Calculated properties

| Crystal | Space group | Functional | Remark | Energy of mixing ΔE_mix (reference states: TaGaOCl4 and TaGaOBr4, both in space group C2) [meV per atom] |
|---|---|---|---|---|
| Br3 Cl1 Ga1 O1 Ta1 | P1 | SG4 | doubtful: it includes the strain energy of another functional's geometry | -0.065 |